First-principles data

Within OFR2, AgIn3As2Te2 in P-4m2 is found to have a mean atomic volume of 30.5 A^3/atom.
C4H8N3O4As in P1 (2 GPa) was studied in PET-MAD-S 1.6+D3(BJ) (machine-learned potential), where its mean atomic volume equals 8.7 A^3/atom.